Calculated properties

compound; space group; case; functional; remark; result
ordered ZrSSe₀.₅Te₀.₅; -; neutral vacancy on the S sublattice (site 1 of 2) in a sheet, 36-atom cell, from the pure elements; MACE-MPA-0 (machine-learned potential); -; formation energy 2.8 eV
TiCoBi; F-43m; (110) surface, 10.5 Å film; DFT-LDA; -; electron affinity 4.2 eV
TaFeP; Pnma, orthorhombic; (010) facet, 3.5 Å film; DFT-LDA; doubtful; "mean distance to the nearest neighbour 2.300 Å; distance between the film's outermost nuclei 2.405 Å; shortest distance between two atoms 2.265 Å"
W₂MoS₃O₆; Cmmm, orthorhombic; -; GGA-PBEsol; doubtful: the cell and its end members may not have kept one structure; energy of mixing from W2MoO9 and W2MoS9 in the Cmmm structure 224.3 meV/atom
Mn2FeNi; P4mm; -; MEAM (force field); -; "elastic constant C44 62.79 GPa; Poisson's ratio (Hill average) 0.358; longitudinal speed of sound in a polycrystal 5.284 km/s; transverse speed of sound in a polycrystal 2.488 km/s; elastic Debye temperature 364.5 K"
MgSnSTe; R3m, rhombohedral; (112̄0) facet, 14.2 Å film; DFT-LDA; -; ionization potential 4.7 eV
CoNi₃GeSi₃; Pm, monoclinic; -; GGA-PBE; -; calculated band gap 0.0 eV
TaNbC; P3m1, trigonal; -; GGA-PBEsol; -; "lattice constant a 3.101 Å; lattice constant c 4.932 Å"
tetragonal lanthanum vanadate; -; (110) facet, 7.9 Å film; GGA-PBEsol; -; ionization potential 7.2 eV
RhSi; P21/c; (001) surface, 7.7 Å film; GGA-PBE; -; work function 4.6 eV
Mg4ZnO5; Immm; (010) surface, 6.3 Å film; GGA-PBEsol; -; ionization potential 5.0 eV
Li₃InGa; R3m, rhombohedral; neutral Li-on-In antisite, 35-atom cell, from the pure elements; GGA-PBEsol; -; formation energy 0.7 eV